{"formula": "ruthenium monosilicide", "sg": "Pm-3m, #221", "case": "dissolved In, chemical-potential range limited by precipitation of the pure elements or by vacancies forming spontaneously, without other compounds as competing phases", "xc": "PBEsol on r²SCAN geometries", "remark": "the same calculation in r2SCAN missed its lab check", "equilibrium activation energy of diffusion by Si vacancies, from its most stable site (Ru-rich) [eV]": 2.23, "equilibrium activation energy of diffusion by Si vacancies, from its most stable site (Si-rich) [eV]": 3.15}